HfNbTa<sub>2</sub>Ge<sub>2</sub> in Cmcm / r²SCAN / N(E) within ~0.4 eV of E<sub>F</sub>: 0.405 states/eV per atom / maximum zone-centre vibrational frequency of the computational cell: 267.7 cm-1
ScHfRu<sub>2</sub> in Immm / GGA-PBEsol / N(E) within ~0.4 eV of E<sub>F</sub>: 0.546 states/eV per atom / maximum zone-centre vibrational frequency of the computational cell: 271.9 cm-1
Fe<sub>2</sub>AuC in C2/m / r²SCAN / N(E) within ~0.4 eV of E<sub>F</sub>: 0.568 states/eV per atom / DOS spin polarization near E<sub>F</sub>: -61.24 % / max. atomic spin moment m<sub>s</sub>: 1.913 Bohr magnetons
Cu<sub>3</sub>MoN<sub>4</sub> in Pmn2<sub>1</sub> / r²SCAN+rVV10 / N(E) within ~0.4 eV of E<sub>F</sub>: 0.685 states/eV per atom
La6Zn4AlGa in I4/mmm / r²SCAN / N(E) within ~0.4 eV of E<sub>F</sub>: 0.870 states/eV per atom / maximum zone-centre vibrational frequency of the computational cell: 210.7 cm-1 / E<sub>mix</sub> (ref. La<sub>3</sub>Zn<sub>2</sub>Ga and La<sub>3</sub>Zn<sub>2</sub>Al, both P4/mmm): 2.363 meV atom⁻¹
Mn<sub>3</sub>FeAg<sub>2</sub>Al<sub>6</sub> in I4mm / GGA-PBEsol / N(E) within ~0.4 eV of E<sub>F</sub>: 0.622 states/eV per atom / DOS spin polarization near E<sub>F</sub>: -45.21 % / G<sub>Hill</sub>: 56.54 GPa / E<sub>Hill</sub>: 148.4 GPa / maximum zone-centre vibrational frequency of the computational cell: 377.4 cm-1 / max. atomic spin moment m<sub>s</sub>: 2.096 Bohr magnetons
MoAu5 in P2/m / GGA-PBEsol / N(E) within ~0.4 eV of E<sub>F</sub>: 0.838 states/eV per atom / DOS spin polarization near E<sub>F</sub>: -0.51 % / maximum zone-centre vibrational frequency of the computational cell: 176.3 cm-1 / max. atomic spin moment m<sub>s</sub>: 1.213 Bohr magnetons
PtNiIrAl<sub>3</sub> in P4mm / r²SCAN / N(E) within ~0.4 eV of E<sub>F</sub>: 0.314 states/eV per atom / maximum zone-centre vibrational frequency of the computational cell: 404.1 cm-1
Pt<sub>4</sub>TeS<sub>3</sub>Se<sub>4</sub> in Cm / rVV10 / N(E) within ~0.4 eV of E<sub>F</sub>: 0.268 states/eV per atom / G<sub>Hill</sub>: 31.01 GPa / E<sub>Hill</sub>: 77.53 GPa / maximum zone-centre vibrational frequency of the computational cell: 298.7 cm-1 / E<sub>mix</sub> (ref. PtSSe and PtTeSe, both P2/m): 11.70 meV atom⁻¹ / VRH Poisson's ratio: 0.250
Ti3MoCuNi in I4/mmm / r²SCAN+rVV10 / N(E) within ~0.4 eV of E<sub>F</sub>: 1.038 states/eV per atom
AlIn<sub>3</sub>AsBi<sub>3</sub> in Pmm2 / r²SCAN / N(E) within ~0.4 eV of E<sub>F</sub>: 0.060 states/eV per atom / maximum zone-centre vibrational frequency of the computational cell: 291.3 cm-1 / E<sub>mix</sub> (ref. Al<sub>4</sub>AsBi<sub>3</sub> and In<sub>4</sub>AsBi<sub>3</sub>, both Pmm2): 7.646 meV atom⁻¹
CoNiCuIn in Pmmm / WC / N(E) within ~0.4 eV of E<sub>F</sub>: 1.037 states/eV per atom / DOS spin polarization near E<sub>F</sub>: -56.64 % / max. atomic spin moment m<sub>s</sub>: 1.173 Bohr magnetons
La<sub>4</sub>Ga<sub>2</sub>Sn<sub>3</sub>Ge<sub>3</sub> in C2 / r²SCAN / N(E) within ~0.4 eV of E<sub>F</sub>: 0.446 states/eV per atom
Ba<sub>3</sub>Sn<sub>2</sub>PbO<sub>9</sub> in P-3m1 / GGA-PBEsol / N(E) within ~0.4 eV of E<sub>F</sub>: 0.321 states/eV per atom / G<sub>Hill</sub>: 84.93 GPa / E<sub>Hill</sub>: 211.3 GPa / C11: 249.0 GPa / C12: 79.71 GPa / C13: 84.19 GPa
SnPt<sub>4</sub>S<sub>3</sub>Se<sub>7</sub> in P3m1 / vdW-DF-cx / N(E) within ~0.4 eV of E<sub>F</sub>: 0.254 states/eV per atom
In<sub>2</sub>CuGa<sub>3</sub>O<sub>6</sub> in C2/m, +3% isotropic strain within the (001) plane / N12 / N(E) within ~0.4 eV of E<sub>F</sub>: 0.210 states/eV per atom